Computed values

Crystal	Space group	Method	Enthalpy of formation [eV/atom]
Lu2BaO4	Fd-3m	PBEsol	-3.32